First-principles data

compound  symmetry  theory  remark  photon energy at α = 1 × 10⁴ cm⁻¹ [eV]
Na₄SrAs₂  #166  r2SCAN+rVV10 with independent particles and r2SCAN+rVV10's gap, where absorption reaches 1 per μm  by direct transitions alone, 0.10 eV above the indirect gap  1.15
MgGe₂Se₂  #164  r2SCAN+rVV10 with independent particles and r2SCAN+rVV10's gap, where absorption reaches 1 per μm  -  0.23